{"compound": "monoclinic zirconia", "space_group": "P2_1/c", "system": "point defect Cd(Zr), charge -2, atom: Zr with 7 O at 1.96 to 2.31 Å, 3.9 Å from the defect", "method": "r2SCAN", "ground-state Bader charge of Zr [e]": 2.63, "Δq_Bader(Zr) relative to the pristine bulk [e]": -0.03}